Computed values

1. bare TiN(100), bis(ethylcyclopentadienyl)ruthenium adsorbed on a full inhibitor layer of trichloro(propyl)silane (bound by Si(nPr)Cl3 → SiC3H7Cl2* + Cl*; 1.7 per nm²), 1.78 nm² cell: optB88-vdW//r²SCAN+rVV10 (remark: not checked against measurements) adsorption energy of the intact molecule, negative when bound -1.11 eV
2. methylated amorphous SiO2 with 2.8 Si-CH3/nm² and 1.4 OH/nm² (model of SiOCH), butyltrihydroxysilane adsorbed, 1.45 nm² cell: HSE06-D3(BJ)//r²SCAN+rVV10 (remark: not checked against measurements; one patch of a glass that a learned potential made; the slab may have a lower form) adsorption energy of the intact molecule, negative when bound -1.23 eV